{"compound": "LaMgNiFeO6", "space_group": "Pc", "method": "r2SCAN+U", "electron occupation of the 5d subshell per lanthanum atom": 1.2, "normalized first moment of the occupied La 5d projected density of states about EF [eV]": -3.55, "electron occupation of the 4f subshell per lanthanum atom": 0.2, "normalized first moment of the occupied La 4f projected density of states about EF [eV]": -2.44, "electron occupation of the 3d subshell per nickel atom": 8.1, "normalized first moment of the occupied Ni 3d projected density of states about EF [eV]": -3.55}
{"compound": "Sc4CPS2", "space_group": "P2/m", "method": "DFT-r2SCAN", "unscreened Drude ħω_p [eV]": 3.86, "unscreened plasma energy (minimum over polarisation directions) [eV]": 3.60, "lowest volume plasmon energy Ep [eV]": 1.20, "width of the transparency window above the plasmon [eV]": 0.32, "percentage of solar radiation absorbed by an opaque slab [%]": 62, "luminous transmittance T_lum for a 10 nm thin film [%]": 40}
{"compound": "intermetallic PdAu2Sn6", "space_group": "C2/m", "method": "DFT-r2SCAN", "L*": 87, "CIE 1976 a* coordinate": -1, "CIE b*": -1, "C* (CIELAB color)": 1}
{"compound": "strontium gold aluminum germanide (Sr2Au4AlGe3)", "space_group": "P-4m2", "method": "DFT-r2SCAN", "unscreened Drude ħω_p [eV]": 5.21, "unscreened plasma energy (minimum over polarisation directions) [eV]": 4.76, "lowest volume plasmon energy Ep [eV]": 12.94, "−ε′/ε″ (633 nm)": 0.26, "percentage of solar radiation absorbed by an opaque slab [%]": 39, "luminous transmittance T_lum for a 10 nm thin film [%]": 32}
{"compound": "Na4MgGe2Se6", "space_group": "C2", "method": "DFT-r2SCAN", "shear elastic modulus [GPa]": 19.9, "modulus of elasticity in tension [GPa]": 48.8, "Poisson's ratio": 0.23, "mass density [g/cc]": 3.87, "bulk modulus B [GPa]": 29.9, "universal anisotropy factor AU": 0.14}
{"compound": "PtRb2Po2", "space_group": "Immm", "method": "r2SCAN+rVV10", "energy above the convex hull [meV per atom]": 0.0, "cohesive energy [eV per atom]": 3.28, "mass density [g/cc]": 7.12, "formation enthalpy with spin-orbit coupling [eV per atom]": -0.653}
{"compound": "barium strontium calcium sulfide (BaSrCa2S4)", "space_group": "Imma", "method": "r2SCAN+rVV10", "VB1–VB2 splitting [eV]": 0.00}
{"compound": "intermetallic La2Ni2Sn", "space_group": "Cmmm", "method": "DFT-r2SCAN", "density of states at the Fermi level with spin-orbit coupling [per eV per atom]": 0.75}
{"compound": "calcium niobium fluoride (CaNb2F12)", "space_group": "C2", "method": "r2SCAN+rVV10", "n-type DOS effective mass [m₀]": 23, "conduction-band effective DOS at 300 K [cm⁻³]": 2.7e+21, "gap to the next-higher conduction band [eV]": 0.00, "mh* [m₀]": 47, "in-plane hole effective mass [m₀]": 37, "valence-band density-of-states effective mass [m₀]": 31}
{"compound": "intermetallic HfPdPtGa", "space_group": "F-43m", "method": "DFT-r2SCAN", "density of states at the Fermi level [per eV per atom]": 0.47}
{"compound": "rubidium palladium telluride (Rb2PdTe2)", "space_group": "Immm", "method": "r2SCAN+rVV10", "electron occupation of the 5p subshell per tellurium atom": 4.8, "centre of gravity of the occupied Te 5p states with respect to the top of the valence band [eV]": -1.94}
{"compound": "intermetallic Sc2Pt2Ga", "space_group": "C2/c", "method": "DFT-r2SCAN", "interband contribution to ε2 at 0.5 eV": 85, "interband contribution to ε2 at 0.75 eV": 60, "interband contribution to ε2 at 1 eV": 35, "interband contribution to ε2 at 1.25 eV": 27, "interband contribution to ε2 at 1.5 eV": 22, "interband contribution to ε2 at 2 eV": 15}
{"compound": "FrTbTe2", "space_group": "R-3m", "method": "r2SCAN+rVV10", "VB1–VB2 splitting [eV]": 0.00}
{"compound": "intermetallic Ni5Cu2Ga", "space_group": "I4/mmm", "method": "DFT-r2SCAN", "electron occupation of the 4p subshell per gallium atom": 2.6, "normalized first moment of the occupied Ga 4p projected density of states about EF [eV]": -4.38}
{"compound": "Pd2Ni2TiHf2P4", "space_group": "Pm", "method": "DFT-r2SCAN", "electron occupation of the 4d subshell per palladium atom": 9.2, "normalized first moment of the occupied Pd 4d projected density of states about EF [eV]": -4.12, "electron occupation of the 3p subshell per phosphorus atom": 3.8, "normalized first moment of the occupied P 3p projected density of states about EF [eV]": -4.64}
{"compound": "rutile CrO2", "space_group": "P4_2/mnm", "method": "DFT-HSE06", "calculated electronic band gap [eV]": 0.00}